DFT-r2SCAN run on trigonal Ti4CrGe3 (space group P-31m) finished: V/N = 15.3 Å³ per atom
revTPSS run on YNi6Zn6 (space group Immm) finished: V/N = 12.9 Å³ per atom
DFT-r2SCAN run on cubic Hf6Co23 (space group Fm-3m) finished: V/N = 12.8 Å³ per atom
DFT-r2SCAN run on triclinic Ba4Sr2Y3Sb3O18 (space group P1) finished: V/N = 14.7 Å³ per atom